Computed values

LDA predicts that BaCaScTaO₆ [F4̄3m, No. 216] (remark: doubtful: the cell and its end members may not have kept one structure) has a mixing enthalpy with respect to Fm3̄m Ba₂ScTaO₆ and Fm3̄m Ca₂ScTaO₆ of 11.29 meV per atom.